DFT results

Ag6Zn5Al (Cmmm) by DFT (r2SCAN) → interband ε2 at 3 eV 12, interband ε2 at 5 eV 2.8
CaIrGe (Pnma) by DFT (r2SCAN) → interband ε2 at 0.5 eV 44, interband ε2 at 0.75 eV 25, interband ε2 at 1 eV 22, interband ε2 at 1.25 eV 20, interband ε2 at 1.5 eV 18, interband ε2 at 2 eV 15
CaNiPtSi2 (I-4m2) by DFT (r2SCAN) → interband ε2 at 0.5 eV 68, interband ε2 at 0.75 eV 53, interband ε2 at 1 eV 32, interband ε2 at 1.25 eV 18, interband ε2 at 1.5 eV 13, interband ε2 at 2 eV 8.1
NbCo2B2 (I4/mmm) by DFT (r2SCAN) → interband ε2 at 3 eV 14, interband ε2 at 5 eV 12
ScWC2 (P6_3/mmc) by DFT (r2SCAN) → interband ε2 at 3 eV 19, interband ε2 at 5 eV 10
MgCu3 (Pm-3m) by DFT (r2SCAN) → interband ε2 at 0.5 eV 22, interband ε2 at 0.75 eV 6.3, interband ε2 at 1 eV 3.2, interband ε2 at 1.25 eV 2.1, interband ε2 at 1.5 eV 1.7, interband ε2 at 2 eV 2.5
TmNi4Au (F-43m) by DFT (r2SCAN) → interband ε2 at 3 eV 7.7, interband ε2 at 5 eV 6.3
Cu3Ag (R-3m) by DFT (r2SCAN) → interband ε2 at 0.5 eV 16, interband ε2 at 0.75 eV 3.6, interband ε2 at 1 eV 1.6, interband ε2 at 1.25 eV 0.93, interband ε2 at 1.5 eV 0.62, interband ε2 at 2 eV 5.7